Calculated properties

At the ωB97X-D3(BJ) level, the gas-phase silylation reaction Sc(N(CH3)2)3 + SiH4 → Sc(N(CH3)2)2(SiH3) + HN(CH3)2 shows a Sc-N distance (reacting bond in the first reactant) of 2.00 Å, a Sc-N Mayer bond order (reacting bond in the first reactant) of 0.88, a Hirshfeld charge on the Sc in the first reactant of 0.68 e, a H-Si distance (reacting bond in the second reactant) of 1.48 Å and a H-Si Mayer bond order (reacting bond in the second reactant) of 0.96.
According to B3LYP-D4/C-PCM, the first transition state in the aqueous cleavage of the Sc-N bond of ScCl2(H2O)-NHSc(OH)2(H2O) (a cluster model of ScN) by F⁻ (3 further explicit waters, etchant at 1 mol/L, a path on which the metal first binds the new group; at this point: Sc-F forms) has a Sc-N distance (bond to the leaving group) of 2.166 Å, a magnitude of the imaginary frequency of 116 cm-1, a Sc-F distance (forming bond) of 2.870 Å and an angle between the forming bond and the bond to the leaving group of 93 degrees.